Simulation summary

Q: What does PBE0-D3(BJ)/SMD//B3LYP-D4 give for the aqueous cleavage of the Y-O bond of YCl2(H2O)-OY(OH)2(H2O) (a cluster model of Y2O3) by H2O2 (keeping its O-O bond) (3 further explicit waters, etchant at 1 mol/L, a path on which the metal first binds the new group) (remark: this method missed its lab check; the metal has fewer neighbors than in many solids, so may react far more easily than its film; the metal may hold too few waters; ωB97M-V's barriers on metals are below measured ones; forms with a further bridge, which can be much lower, were left out)?
A: The largest free energy barrier at 25 °C measured from the reactants or any preceding minimum is 33.4 kJ mol⁻¹ and the decadic logarithm of the Eyring–Polanyi rate per bond in s⁻¹ at 25 °C with etchant at 1 mol dm⁻³ is 6.9.

Q: What does r2SCAN+rVV10//rev-vdW-DF2 give for the RuCl2(CO)3* + H* -> RuCl(CO)3* + HCl* step on the Ru/Si-terminated CsCl-type RuSi(110) slab (remark: the same calculation in rev-vdW-DF2 missed its lab check)?
A: The activation barrier from reactants adsorbed at infinite separation is 1.13 eV.

Task: estimate the r2SCAN ΔSCF on r2SCAN+rVV10 geometries result for a Cl atom (bonded to Zr; accepting an H bond from O; one of 4 alike) of intact adsorbed ZrCl4 on α-cristobalite SiO2(101) surface with 4.9 single silanol groups per nm² (areal coverage of 0.61 per square nanometer) (remark: its lab check passed, but had no case like this).
Answer: Cl 2p3/2 BE (vs. E_vac of the adsorbate-free surface, one-point calibration to experiment) 204.05 eV

Q: What does r2SCAN+rVV10//rev-vdW-DF2 give for AlH3(N(CH3)3)* → AlH2(N(CH3)3)* + H* on Al/Ir-terminated IrAl(110) (remark: the same calculation in rev-vdW-DF2 missed its lab check; it probably has a faster way to split)?
A: The ETS − EIS, with the adsorbed reactant as initial state is 0.18 eV and the apparent activation barrier, referenced to the gas-phase reactant is -4.06 eV.